Within HSE06+D3(BJ), a tantalum atom occupying a selenium lattice site (Ta$_{\mathrm{Se}}$) in beta-gallium(II) selenide (1-in-16 replacement) (remark: doubtful: it includes the strain energy of another functional's geometry) is found to have a substitution energy E$_{sub}$ of 5.72 eV.
Within r2SCAN, BCGa$_2$Nb$_4$ (P-31m) (remark: doubtful) is found to have an energy relative to the composition-weighted average of Nb$_2$GaC and Nb$_2$GaB in their P63/mmc forms of -16.77 meV/atom.